{"compound": "initially clean monoclinic WO₃(001) with 2.8 × 10¹⁴ O atoms per cm² replaced, each by 2 F atoms", "system": "lateral cell area of 1.08 nm²", "method": "HSE06//r2SCAN+rVV10", "highest occupied state of the slab's upper half relative to the vacuum level [eV]": -10.01, "E_CBM − E_vac for the slab's top half [eV]": -7.07}
{"compound": "rutile TiO₂ codoped with 1 Lu_Ti and 1 F_O per 16 f.u.", "system": "lowest-energy configuration found, relaxed at zero stress, space group Cm, ideal rutile axes a ≤ b, single domain, clamped, 0 K", "method": "r2SCAN+rVV10 with PBEsol's Born charges and ε∞", "remark": "this method missed its lab check; the rutile cell can't hold a distortion that may lower it; the cell is polar, so this may be a frozen ferroelectric's response; undoped rutile TiO2 comes out much too soft", "effective k value along c over ±1 MV/cm": 314, "ΔP_c at 1 MV/cm (E ∥ c, stiffer sense) [μC/cm2]": 26.21, "stored energy density U for a 1 MV/cm field in the less polarizable sense of the c axis [J/cm³]": 8.37, "field-induced polarisation along c at 1 MV/cm, softer sense [μC/cm2]": 29.17, "energy storage density at 1 MV/cm in the softer direction along the c axis [J/cm³]": 9.73}
{"compound": "pristine (111) facet of Ni", "system": "ordered monolayer of the carboxylic acid C11H5F17O2 (R-COOH → RCOO* + ½ H2, R = 1H,1H,2H,2H-perfluorodecyl), Γ = 2.4 molecules nm⁻², 1/cell", "method": "r2SCAN+rVV10 on rev-vdW-DF2 geometries", "remark": "not checked against measurements; uncertain by about 0.2 μB", "change in spin moment of the ferromagnetic slab upon adsorption [μB per molecule]": -0.3}
{"compound": "RuAl (ruthenium monoaluminide)", "space_group": "Pm3̄m, No. 221", "system": "chemical (antisite) disorder, LRO parameter η = 0.91 (η = 1 perfectly ordered, η = 0 random), spins initialized parallel", "method": "LDA on PBEsol geometries", "density of states at the Fermi level [states/(eV atom)]": 0.73, "E − E_perfect per atom [eV/atom]": 0.052}
{"compound": "•O=Hf2 center near the interface of a-HfO₂ with single-layer MoS₂", "system": "1.2 Å into the amorphous HfO2 from interface 1, total charge 0, reaction: O-H + H′2 → O-H′ + HH′", "method": "HISS + transition-state theory with a kT/h prefactor", "remark": "one path at one site in one model; not checked against measurements", "base-10 logarithm of the zero-point-corrected forward rate in s⁻¹ at 125 °C": -3.9, "base-10 logarithm of the zero-point-corrected forward rate in s⁻¹ at 400 °C": 3.2, "log10 of the reverse-reaction rate per second with zero-point vibrational energy correction, 125 °C": -3.9, "log10 of the reverse-reaction rate per second with zero-point vibrational energy correction, 400 °C": 3.2}
{"compound": "dissociation of adsorbed SiH₃CH₃ into adsorbed CH₃ and SiH₃ on Ni/Si-terminated NiSi(010) (lattice parameters b < a < c)", "method": "rev-vdW-DF2", "C–Si distance in the transition state, breaking bond [Å]": 2.17, "imaginary frequency of the transition state (magnitude, rigid slab) [1/cm]": 206, "net Bader charge of the adsorbate at the transition state [e]": -0.24, "ΔE_ZPE‡ for the forward reaction [eV]": -0.07}
{"compound": "N/W(110) with 10.6 N atoms nm⁻² adsorbed on the originally clean surface", "system": "lateral cell area of 0.85 nm²", "method": "r2SCAN+rVV10", "remark": "a rebuilt layer, which a real surface needn't reach; from a provisional projection", "mean ICOHP in the starting surface of the tungsten–tungsten back bonds that remain intact, surface W subsequently bonded to 2 added N [eV]": -2.60, "back-bond strength as mean ICOHP after modification, intact W–W bonds of surface W bonded to 2 added N [eV]": -1.96}
{"compound": "monoclinic HfO2", "space_group": "P21/c", "system": "In on Hf's site next to Sn on Hf's site, charge -1", "method": "r2SCAN", "remark": "such values missed their lab check", "initial-state chemical shift of the O 1s binding energy with respect to the defect-free host, averaged over 2 atoms located 3.1 Å from the center of the defect [eV]": -0.46, "initial-state ΔE_B(O 1s), defective minus perfect crystal, for a single atom 3.3 Å from the defect centre (lower signed value of 2 site types there) [eV]": -0.38, "initial-state O 1s core-level shift (CLS, binding-energy scale) from pristine bulk for one atom in the shell 3.3 Å from the defect center, higher in value of the shell's 2 site classes [eV]": -0.06, "initial-state O 1s core-level binding energy shift relative to the pristine crystal for an atom 3.5 Å from the defect center [eV]": -0.05, "initial-state O 1s core-level binding energy shift relative to the pristine crystal for an atom 3.6 Å from the defect center [eV]": -0.44}
{"compound": "Co (cobalt metal)", "space_group": "P6₃/mmc, No. 194", "system": "stretched equally in all directions within (0001), thickness unconstrained", "method": "PBEsol", "strain along the plane normal under 12% biaxial strain [%]": -7.7, "strain along the plane normal under 14% biaxial strain [%]": -9.4, "strain along the plane normal under 16% biaxial strain [%]": -11.4}
{"compound": "4H-carborundum", "system": "complex of As substituting for Si and Cl substituting for C, on the hexagonal C and hexagonal Si sites, net moment 1 μB at charge +1 and 0 μB at charge 0", "method": "DD-r2SCAN", "remark": "depends on the cell's size", "configuration-coordinate difference ΔQ between the q = +1 and q = 0 equilibrium geometries [amu^½ Å]": 1.00, "ΔR_max between charge states +1 and 0 [Å]": 0.13}
{"compound": "intact Al–O bond near the interface of non-crystalline Al₂O₃ on a monolayer of WSe₂", "system": "1.8 Å into the amorphous Al2O3 from interface 1, total charge 0, reaction: among the atoms of Al-O + H2, a step that breaks Al-O and H-H and forms Al-H, Al-O and O-H", "method": "HISS", "remark": "one path at one site in one model; a more direct path may be much lower; an end point may not be fully relaxed; the path dips below its end; not checked against measurements", "reverse barrier [eV]": 0.88}
{"compound": "CNH(a) → NH(a) + C(a), NiAl(100), Al termination", "method": "harmonic transition-state theory on rev-vdW-DF2", "remark": "this method missed its lab check on barriers", "log10 k_f(200 °C) in s⁻¹": 2.6, "log10 k_f(300 °C) in s⁻¹": 4.4, "log10 k_f(400 °C) in s⁻¹": 5.8, "log10 of the site-normalized backward rate constant in s⁻¹ at unit coverages, 300 °C": -2.9}